Calculated properties

r2SCAN meta-GGA run on Ga₃AgCa₂ (No. 8) finished: absorption cross section per unit volume of a small sphere in water from 400 to 700 nm = 15 μm²/μm³, absorption cross section per unit volume of a small sphere in water from 700 to 1350 nm = 5.0 μm²/μm³
r2SCAN meta-GGA run on Zn₂Pd₃Ba (No. 191) finished: Re(ε) at 633 nm = -0.74, dielectric loss factor ε″ at 633 nm wavelength = 17